First-principles data

Q: What does r²SCAN+rVV10 give for the short-circuited Pt/PbTiO3/Pt heterostructure (tetragonal P4mm film, all layers (001)-oriented) (17 cation planes thick, ending in TiO2, fcc Pt strained to fit the film, abrupt single-domain model, with Al in place of all the outermost cations at its top interface, polarized toward the top interface, reached by spontaneous reversal from the opposite polarity, planes counted from the interface that the polarization points away from) (remark: not checked against measurements)?
A: The mean Bader charge per cation in cation plane 7 is 2.30 e, the mean Bader charge per cation in cation plane 8 is 1.43 e, the mean Bader charge per cation in cation plane 9 is 2.30 e, the mean Bader charge per cation in cation plane 10 is 1.43 e, the mean Bader charge per cation in cation plane 11 is 2.30 e and the mean Bader charge per cation in cation plane 12 is 1.43 e.

Q: What does r²SCAN+rVV10 give for a tetragonal P4mm KNbO3(001) slab between two Rh-terminated RhAl(001) contacts held at the same potential (16 cation planes thick, ending in NbO2 below and KO above, CsCl-type RhAl strained to fit the film, abrupt single-domain model, polarized toward the top interface, reached by spontaneous reversal from the opposite polarity, planes counted from the interface that the polarization points away from) (remark: not checked against measurements; the electrode is strained by up to 5.6%)?
A: The mean Bader charge per cation in cation plane 7 is 2.85 e, the mean Bader charge per cation in cation plane 8 is 0.83 e, the mean Bader charge per cation in cation plane 9 is 2.85 e, the mean Bader charge per cation in cation plane 10 is 0.83 e, the mean Bader charge per cation in cation plane 11 is 2.85 e and the mean Bader charge per cation in cation plane 12 is 0.83 e.

Q: What does r²SCAN+rVV10 give for a wurtzite-type Ga0.67Sc0.33N(0001) capacitor with Ni-terminated NiAl(001) electrodes at zero bias (film of 8 cation planes, ordered alloy, rarer cation arranged in zigzag chains, NiAl in the CsCl structure strained in-plane to the film, abrupt interfaces and a single domain, plane 1 at the interface P points away from) (remark: not checked against measurements)?
A: The mean Bader charge per cation in cation plane 7 is 1.69 e and the mean Bader charge per cation in cation plane 8 is 1.43 e.

Task: estimate the r²SCAN+rVV10 result for a shorted capacitor of polar (Pca21) ZrO2 (001) between Mo(110) electrodes (8 cation planes thick, bcc Mo strained to fit the film, abrupt single-domain model, polarization counted from cubic fluorite, polarized from bottom to top, with one O moved from the film's outermost layer into the electrode at the top interface, one per 80 Å², neutral cell, planes counted from the interface that the polarization points away from) (remark: not checked against measurements).
Answer: mean Bader charge per cation in cation plane 7 2.67 e and mean Bader charge per cation in cation plane 8 2.21 e